{"compound": "Ir_4/SiO₂(101) (α-cristobalite, 2.4 OSiMe3 nm⁻², 2.4 OH nm⁻²)", "method": "r2SCAN+rVV10", "remark": "this method missed its lab check; reactions weren't searched for, so a lower one may exist", "energy difference E(surface bonds broken) − E(lowest intact form) [eV]": -1.35}